First-principles data

When monoclinic Sb2SeS2 (C2/m, #12) is calculated with r²SCAN+rVV10, the m*_DOS (electrons) is 0.77 mₑ, the electron effective density of states (Nc) at 300 K is 1.7e+19 cm⁻³, the energy separation between the two lowest conduction bands is 0.12 eV, the mh* is 0.65 mₑ, the hole DOS mass mdh is 1.2 mₑ and the effective valence band density of states (300 K) is 3.3e+19 cm⁻³. When tetragonal Sr5Ga2Bi (I4/mcm, #140) is calculated with r2SCAN meta-GGA, the plasma frequency is 1.67 eV, the rms Fermi velocity ⟨v_F²⟩^(1/2) is 3.20 ×10⁵ m/s, the product of electrical resistivity ρ and carrier mean free path λ is 61.9 ×10⁻¹⁶ Ω m², the lowest Drude plasma frequency is 1.44 eV, the ωp,max is 1.77 eV and the best-axis ρλ is 53.4 ×10⁻¹⁶ Ω m². When Pd2AgAs (P4/mmm) is calculated with r2SCAN meta-GGA, the CIELAB lightness L* is 80, the a* coordinate in CIELAB color space is 3, the colour coordinate b* is 5 and the chroma (C*ab) is 6. When BaCoAgP (P4/nmm) is calculated with r2SCAN meta-GGA, the plasma frequency is 3.50 eV, the rms Fermi velocity ⟨v_F²⟩^(1/2) is 4.30 ×10⁵ m/s, the product of electrical resistivity ρ and carrier mean free path λ is 19.8 ×10⁻¹⁶ Ω m², the lowest Drude plasma frequency is 1.17 eV, the ωp,max is 4.21 eV and the best-axis ρλ is 14.0 ×10⁻¹⁶ Ω m². We ran r²SCAN+rVV10 on BaAc2Pu3Te6 (C2/m) and found that its electron occupation of the 5f subshell per plutonium atom is 5.7, its occupied Pu 5f band centre relative to EF is -0.76 eV, its electron occupation of the 5s subshell per tellurium atom is 1.6, its occupied Te 5s band centre relative to EF is -12.07 eV, its electron occupation of the 5p subshell per tellurium atom is 4.4 and its occupied Te 5p band centre relative to EF is -3.81 eV. When Ti6Co5Pd (Immm) is calculated with r2SCAN meta-GGA, the electric field gradient Vzz at Pd is 0.86 ×10²¹ V/m², the ηQ(Pd) is 0.21, the magnitude of the Pd quadrupole coupling constant is 13.7 MHz and the frequency of the uppermost Pd NQR line is 4.09 MHz. When triclinic C7H8AuBrN2 (P-1, #2) is calculated with r²SCAN+rVV10, the electric field gradient Vzz at Br is 31.1 ×10²¹ V/m², the ηQ(Br) is 0.05, the magnitude of the Br quadrupole coupling constant is 232 MHz and the frequency of the uppermost Br NQR line is 116 MHz. When monoclinic Tl2CeP2S7 (P2_1/c, #14) is calculated with r²SCAN+rVV10, the electron occupation of the 6s subshell per thallium atom is 2.0, the Tl 6s-band center vs. VBM (occupied states) is -4.88 eV, the electron occupation of the 6p subshell per thallium atom is 0.8, the electron occupation of the 5d subshell per cerium atom is 1.7, the electron occupation of the 4f subshell per cerium atom is 1.2 and the Ce 4f-band center vs. VBM (occupied states) is -0.24 eV. When NaInSiS4 (Cmcm) is calculated with r2SCAN meta-GGA, the formation energy is -0.94 eV atom⁻¹. We ran r2SCAN meta-GGA on monoclinic Na2PaUS6 (P2_1/c, #14) and found that its m*_DOS (electrons) is 8.5 mₑ, its electron effective density of states (Nc) at 300 K is 6.2e+20 cm⁻³, its energy of the next same-spin conduction band above the lowest conduction band is 0.00 eV, its hole DOS mass mdh is 26 mₑ, its effective valence band density of states (300 K) is 3.4e+21 cm⁻³ and its VB1–VB2 splitting in the spin channel of the VBM is 0.00 eV. When trigonal ordered PbBr1.5Cl0.5 (P3m1, #156) is calculated with r²SCAN+rVV10, the electron occupation of the 6s subshell per lead atom is 2.0, the Pb 6s-band center vs. VBM (occupied states) is -6.30 eV, the electron occupation of the 6p subshell per lead atom is 1.3, the electron occupation of the 4p subshell per bromine atom is 5.4, the Br 4p-band center vs. VBM (occupied states) is -1.59 eV and the electron occupation of the 3p subshell per chlorine atom is 5.5. We ran r2SCAN meta-GGA on orthorhombic CaNi2Si (Pmmn, #59) and found that its electron occupation of the 3d subshell per nickel atom is 9.0, its occupied Ni 3d band centre relative to EF is -2.13 eV, its electron occupation of the 3p subshell per silicon atom is 3.5 and its occupied Si 3p band centre relative to EF is -3.69 eV. When hexagonal FePd5 (P-62m, #189) is calculated with r2SCAN meta-GGA, the local magnetic moment on Fe is 3.60 μB. We ran r2SCAN meta-GGA on triclinic Bi25O38 (P1, #1) and found that its bulk-to-shear modulus ratio is 1.44, its longitudinal acoustic velocity is 2.98 km s⁻¹, its transverse sound velocity is 1.79 km s⁻¹, its Debye-averaged speed of sound is 1.98 km s⁻¹, its θ_Debye is 227 K and its κph,min is 0.54 W/m·K. When monoclinic Cu2Ge3O8 (C2/m, #12) is calculated with r²SCAN+U, the minimum Ge–O interatomic distance is 1.83 angstrom and the minimum Cu–O interatomic distance is 2.00 angstrom. When C15 PrPt2 is calculated with r2SCAN meta-GGA, the Bader partial charge averaged over Pr sites is 1.59 e and the Bader partial charge averaged over Pt sites is -0.79 e. We ran r2SCAN meta-GGA on CaLaMgTaO6 (Pc) and found that its ⟨V_Bader⟩(Ca) is 11.8 Å³, its ⟨V_Bader⟩(La) is 17.5 Å³, its ⟨V_Bader⟩(Mg) is 4.5 Å³, its ⟨V_Bader⟩(Ta) is 8.8 Å³ and its ⟨V_Bader⟩(O) is 13.4 Å³. When orthorhombic SrMg2NiF8 (Cmmm, #65) is calculated with r²SCAN+U, the m*_DOS (electrons) is 28 mₑ, the electron effective density of states (Nc) at 300 K is 3.6e+21 cm⁻³, the energy of the next same-spin conduction band above the lowest conduction band is 0.18 eV, the mh* is 23 mₑ, the hole DOS mass mdh is 15 mₑ and the effective valence band density of states (300 K) is 1.5e+21 cm⁻³. We ran r2SCAN meta-GGA on tetragonal Sr2MgRh4Ga3 (P-4m2, #115) and found that its formation energy is -0.66 eV atom⁻¹. When orthorhombic Zr6In5Al (Immm, #71) is calculated with r2SCAN meta-GGA, the ρλ along the worst axis is 21.6 ×10⁻¹⁶ Ω m². When tetragonal VFeZn2 (I4/mmm, #139) is calculated with r2SCAN meta-GGA, the electron occupation of the 3d subshell per vanadium atom is 4.2, the occupied V 3d band centre relative to EF is -1.88 eV, the electron occupation of the 3d subshell per iron atom is 6.8, the occupied Fe 3d band centre relative to EF is -2.87 eV, the electron occupation of the 3d subshell per zinc atom is 10 and the occupied Zn 3d band centre relative to EF is -7.64 eV. We ran r²SCAN+rVV10 on monoclinic TaWSe4 (Pm, #6) and found that its hole DOS mass mdh is 4.6 mₑ, its effective valence band density of states (300 K) is 2.5e+20 cm⁻³ and its VB1–VB2 splitting in the spin channel of the VBM is 0.22 eV. We ran r2SCAN meta-GGA on hexagonal Zr5Nb (P-62m, #189) and found that its orbital-resolved DOS at EF for Zr 4d (eV⁻¹ per Zr atom) is 1.14 and its orbital-resolved DOS at EF for Nb 4d (eV⁻¹ per Nb atom) is 1.40. When hexagonal Mg5In4 (P6_3/mcm, #193) is calculated with r2SCAN meta-GGA, the ρλ along the worst axis is 12.2 ×10⁻¹⁶ Ω m². When tetragonal Ba2ZrTiN4 (P4mm, #99) is calculated with r²SCAN shifted to the HSE06 gap, the computed absorption edge offset above Eg is 0.00 eV, the direct optical absorption onset E_onset at 10 μm⁻¹ is 2.99 eV, the direct-transition absorption coefficient α(589 nm) is 4.7 per μm and the ideal solar conversion efficiency of a 0.5 micron thick PV cell without phonon-assisted absorption is 24.1 %. When tetragonal Ca2AuGa12 (P4/mmm, #123) is calculated with r2SCAN meta-GGA, the ⟨ε2^inter⟩ (800–2500 nm) is 38. When hexagonal Zr2BiP (P6_3/mmc, #194) is calculated with r2SCAN meta-GGA, the plasma frequency is 2.39 eV, the rms Fermi velocity ⟨v_F²⟩^(1/2) is 4.30 ×10⁵ m/s, the product of electrical resistivity ρ and carrier mean free path λ is 41.7 ×10⁻¹⁶ Ω m², the lowest Drude plasma frequency is 2.28 eV, the ωp,max is 2.44 eV and the best-axis ρλ is 39.3 ×10⁻¹⁶ Ω m². When hexagonal Zr4GeC2Sb (P-6m2, #187) is calculated with r2SCAN meta-GGA, the real part of the dielectric constant at a wavelength of 633 nm is -0.27 and the imaginary part of the dielectric constant at a wavelength of 633 nm is 16. When orthorhombic ordered AgBr0.75Cl0.25 (Pmmn, #59) is calculated with r²SCAN+rVV10, the formation energy is -0.43 eV atom⁻¹. We ran r2SCAN meta-GGA on monoclinic Ca2Ir2Ga (C2/c, #15) and found that its bulk modulus B is 93 GPa. We ran r²SCAN+rVV10 on tetragonal KMnBi (P4/nmm, #129) and found that its VB1–VB2 splitting in the spin channel of the VBM is 0.00 eV. We ran r2SCAN meta-GGA on tetragonal La2Ir4GeSb3 (P-4m2, #115) and found that its ⟨V_Bader⟩(La) is 21.4 Å³, its ⟨V_Bader⟩(Ir) is 23.1 Å³, its ⟨V_Bader⟩(Ge) is 15.8 Å³ and its ⟨V_Bader⟩(Sb) is 19.7 Å³.